First-principles data

alpha-Al2O3, Ga–C complex (Ga_Al–C_Al), charge +3, spin 1, about C1 symmetry, nucleus: Al with 6 O at 1.83 to 2.00 Å, 3.26 Å from the atom with the most spin; DD-PBE0 on HSE06 geometries (remark: the isotropic part lacks core polarization); isotropic ²⁷Al hyperfine coupling a: -15.4 MHz; axial ²⁷Al hyperfine coupling b (A∥ = a + 2b): 0.67 MHz
AlN, vacancy–Y complex (V_Al–Y_Al), charge -1, spin 1, about Cs symmetry, nucleus: Al with 4 N at 1.86 to 1.90 Å, 1.86 Å from the atom with the most spin, mean of 2 alike; r2SCAN on HSE06 geometries (remark: the isotropic part lacks core polarization); isotropic ²⁷Al hyperfine coupling a: -13.5 MHz; axial ²⁷Al hyperfine coupling b (A∥ = a + 2b): 0.49 MHz